Computed values

Formula, Symmetry, System, Method, Remark, Result
cyclo[C(CH2CH3)CH2CH2CH2CH](ads) on Rh(111), -, -, detailed balance with unit sticking on r²SCAN+rVV10//rev-vdW-DF2, the same calculation in rev-vdW-DF2 missed its lab check on binding energies; the slab's lower magnetic state isn't used, log10(kd/s⁻¹) for desorption at 200 °C -1.6; log10(kd/s⁻¹) for desorption at 300 °C 1.8; log10(kd/s⁻¹) for desorption at 400 °C 4.2
bixbyite indium oxide, Ia-3, Pd_{i}, G₀W₀@r²SCAN + r²SCAN relaxation energies, a lower state may be missing; less sure for a partly filled d or f shell; the host's gap may be too narrow; not converged with the cell's size; not checked against measurements, charge-state transition level (0/1+) referenced to the VBM 2.83 eV
cristobalite-like GeSe2, I-42d, Cl on Se's site, r²SCAN+rVV10 with HSE06 band edges, a charge may not be stable; this method missed its lab check on levels, "0–0 transition energy for hole capture starting from charge state 0 1.26 eV; reorganization energy for hole capture by the q = 0 defect 0.75 eV; average phonon energy for hole capture in charge state 0 16 meV; Huang–Rhys factor S (lower bound, hole capture, q = 0) 47.3; classical barrier for nonradiative hole capture in charge state 0 0.08 eV; spectral width of the emission at T = 300 K (h⁺ capture, initial q = 0) 0.47 eV"
amorphous MoO3 with 4.1 OH per nm² (a model of molybdenum's native oxide), -, "inhibitor layer of acetic acid (bound by AcOH + OH* → C2H3O2* + H2O), 1.46 nm² cell", r²SCAN+rVV10, this method missed its lab check on layers' densities and losses; one patch of a glass that a learned potential made; the full layer is unfavourable at 200 °C and 100 Pa, stepwise reaction energy per added molecule for a coverage increase from 3.4 to 4.1 molecules/nm² 0.46 eV